r2SCAN+rVV10 run on metal-ferroelectric-metal stack of (111)-oriented Pca2_1 ZrO₂ and Pd(111) electrodes at zero bias, MFM stack with abrupt interfaces, single-domain FE of 6 cation layers, FCC palladium strained to the FE lattice, P counted from nonpolar cubic fluorite (remark: not checked against measurements) finished: out-of-plane electric field Ez inside the film (negative if antiparallel to P) = -1.0 MV/cm
r2SCAN+rVV10 run on wurtzite AlN(0001) capacitor with Ru(0001) electrodes under short-circuit boundary conditions, 8 cation planes thick, hcp Ru strained to fit the film, abrupt single-domain model, with 1/3 N added for each outermost cation at its top interface, polarized toward the top interface (remark: not checked against measurements) finished: out-of-plane electric field Ez inside the film (negative if antiparallel to P) = -0.7 MV/cm